Simulation summary

Al₃P₂As in Imm2, under uniaxial strain of -0.75% in the [001] direction by PBEsol (remark: without LO-TO splitting) -> ω_max(Γ) 433 cm-1
SnSiO₄ in Cmmm, (010)-plane biaxial strain: +2.4%, cell clamped out of plane by rigid-ion Morse (force field) -> minimum optical phonon frequency ω_min at the Γ point (imaginary modes negative) -265.0 cm-1
LaTaO₄ (lanthanum orthotantalate) in Cmc2₁ by PBE -> calculated bandgap energy 3.4 eV
Pb₂TiSnO₆ in I4mm by rSCAN (remark: doubtful: it includes the strain energy of another functional's geometry) -> heat of formation -2.1 eV atom⁻¹
V₆GeGa in Pm3̄ by PBE (remark: doubtful: it includes the strain energy of another functional's geometry) -> heat of formation -0.2 eV atom⁻¹
Mn₃CoGe₄ in R3, pressure: 4 GPa by PBEsol -> mean density of states in a window of roughly ±0.2 eV centred on EF 0.654 states/eV per atom, DOS spin polarization near EF -49.88 %, maximum spin magnetic moment on a single atom 1.940 μB
InAuNiSn in P3m1 by MACE-MPA-0 (machine-learned potential) -> atomic volume 20 Å³/atom
GaSbN2 in P3m1, at 0.5 GPa by PET-OMat-S (machine-learned potential) -> atomic volume 17 Å³/atom